transition-state theory on r2SCAN+rVV10 predicts that S/TiC(100) (single adatom, bare surface) (remark: this method missed its lab check on barriers) has a rate per path of hopping in the easiest direction (25 °C) of 0.0082 s⁻¹, a rate per path of hopping in the easiest direction (100 °C) of 5.2 s⁻¹, a rate per path of hopping in the easiest direction (250 °C) of 7900 s⁻¹ and a rate per path of hopping in the easiest direction (400 °C) of 460000 s⁻¹.

r2SCAN on HSE06 geometries gives a Se–vacancy defect pair (Se_P–V_P) in ZB InP (charge +1, spin 1/2, about C1 symmetry, nucleus: Se with 4 In at 2.67 to 3.10 Å, part of the defect, 6.17 Å from the atom with the most spin) (remark: this charge is never the stable one) a net spin on the atom (in its Voronoi cell) of 0.017 electrons.

rev-vdW-DF2 gives SiH3 adsorbed on Si-terminated Mo3Si(110) precovered with 17.7 O per nm² (supercell area of 1.35 nm²) (remark: the surface itself rearranges; the layer rearranges into a lower form than its reference; the layer has a lower arrangement that the search missed; may include a further rebuilding of the surface) a net Bader charge on the adsorbate of 0.44 e, a work function change on adsorption of -0.13 eV and a highest harmonic wavenumber of the adsorbate of 2181 cm-1.

r2SCAN+rVV10 gives the band of the Ga-O stretch of O bonded to Ga and Mo (mixed with the skeletal bend at Mo bonded to As, Cl and two O; skeletal bend at Ga bonded to three As and O; one mode per cell) at the reacting site after the step MoO2Cl2 → MoO2Cl* + Cl* on pristine GaAs(110) (1.4 nm² surface cell) (remark: the product may have lower forms) a harmonic wavenumber of 328 cm-1.

RPBE predicts that Ti_Ir at the Σ3 (112)[1-10] STGB in CsCl-type IrAl (solute coverage of one atom per 0.88 nm²) (remark: not checked against measurements) has a segregation energy from a substitutional site in bulk IrAl (negative if bound) (most stable site) of -0.50 eV.

RPBE//rev-vdW-DF2 gives the HCOOH* + F* → HCOO* + HF* step on the (100) surface of Ir (remark: a lower minimum lies just before the saddle) an activation barrier from the separately adsorbed reactants of 0.30 eV.

HSE06 predicts that Mg on Al's site next to Zn on Al's site in α-Al2O3 (space group R-3c) (charge 0, spin 1, about C1 symmetry, nucleus: O with 3 Al at 1.85 to 1.98 Å and 1 Zn at 1.93 Å, 2.89 Å from the atom with the most spin) has an isotropic ¹⁷O hyperfine coupling a of -11.2 MHz, an axial ¹⁷O hyperfine coupling b (A∥ = a + 2b) of -13.7 MHz, a quadrupole coupling eQVzz/h of ¹⁷O of -4.48 MHz, a field-gradient asymmetry η of 0.68, a net spin on the atom (in its Voronoi cell) of 0.163 electrons and a net s spin on the atom (in its PAW sphere) of 0.004 electrons.

r2SCAN+rVV10 predicts that the reaction Hf-O + H2 → Hf-H + H-O of one molecule with one Hf-O bond in Hf2Si2O5N2 in non-crystalline form (for a single Hf–O bond of 2.33 Å chosen as representative, the attacked Hf having 5 O and 2 N nearest neighbours and the leaving O having 1 Si and 2 Hf, at 87° and 108° to the bond) (remark: a learned potential made the glass; the attacked bond doesn't fully break) has a zero-point correction to the transition-state energy (relative to the free gas and the empty glass) of 0.14 eV.

PBEsol predicts that an interstitial Ge atom in monoclinic ZrO2 (space group P2_1/c) (at the energy minimum of the migration path) (remark: a rival form or path lies close; not checked against measurements) has a lowest principal value of the elastic dipole (positive if it expands the crystal) (charge 0) of 7.9 eV, a middle principal value of the elastic dipole (positive if it expands the crystal) (charge 0) of 16.6 eV and a highest principal value of the elastic dipole (positive if it expands the crystal) (charge 0) of 22.7 eV.

r2SCAN+rVV10 predicts that a regular Si-O bond near the interface of monoclinic HfO2(001) on amorphous SiO2 (0.6 Å into the amorphous SiO2 from interface 1, total charge 0, reaction: Si-O + NH3 → Si-NH2 + H-O) (remark: one path at one site in one model; the bonds that change differ from those named; not checked against measurements) has an energy of the initial state relative to the neutral site alone and NH3 in the gas of -0.46 eV and an energy of the final state relative to the neutral site alone and NH3 in the gas of -0.13 eV.

PBEsol on r2SCAN+rVV10 geometries predicts that a shorted capacitor of polar (Pca21) Hf0.5Zr0.5O2 (001) on Ti-ended TiN(111) and under Ta(110) (8 cation planes thick, ordered alloy, rock-salt TiN and bcc Ta strained to fit the film, abrupt single-domain model, polarization counted from cubic fluorite, polarized away from the top interface) (remark: not checked against measurements; the film became distorted at an interface) has an out-of-plane electric field in the film (negative if it opposes the polarization) of -3.1 MV/cm.

LAK on r2SCAN geometries predicts that an O atom (bonded to 1 In and 2 Ga; 2.67 Å from the defect) (the lower in coupling of 2 such) at interstitial H (charge +1; as a hydroxyl; nearest metals Ga at 2.4 Å, Ga at 2.5 Å, In at 2.5 Å, Ga at 2.7 Å and Ga at 3.3 Å) in amorphous In-Ga oxide (In:Ga = 1:5) (remark: such values missed their lab check; a learned potential made the glass) has a quadrupole coupling C_Q of ¹⁷O of 5.65 MHz.

HSE06 gives C on O's site next to La on Hf's site in monoclinic HfO2 (space group P21/c) (in its lowest form at each charge) (remark: not checked against measurements) a relaxation volume (charge -1, Fermi level at the valence band top) of 17.5 Å³, a relaxation volume (charge -1, Fermi level at the conduction band bottom) of 17.4 Å³, a slope of the formation energy with tensile biaxial strain in the (001) plane (charge -1, Fermi level at the valence band top) of -291 meV/% and a slope of the formation energy with tensile strain under uniaxial stress along [100] (charge -1, Fermi level at the valence band top) of -73 meV/%.

r2SCAN predicts that H interstitial in amorphous In-Al-O (In:Al = 2:1) (remark: a learned potential made the glass; not checked against measurements) has a standard deviation over sites of the lowest single-hop barrier (charge +1, the proton moves to another O) of 0.22 eV.

HSE06 gives substitutional Mg at the Al site in an amorphous Al2O3 stack between Mo(110) electrodes with 6.2 extra O/nm² (in a-Al2O3, 9.4 Å from the outermost atomic plane of the electrode at interface 2, coordinated by 4 O, 8.9×10¹³ cm⁻²) (remark: one site in one model; a lone defect's would differ; a hybrid's energy for a metal is a doubtful reference; not checked against measurements) a formation energy at the electrode's Fermi level (against hcp Mg and fcc Al) of 1.15 eV.

RPBE on r2SCAN geometries predicts that Y replacing Mo in molybdenum carbide (Mo2C) (space group Pbcn) (rich limits from the elemental reference phases or the onset of spontaneous vacancy formation, neglecting secondary compound phases) (remark: not checked against measurements) has a solution energy (Mo-rich, Y from bulk Y) of 0.70 eV and a solution energy (C-rich, Y from bulk Y) of 0.43 eV.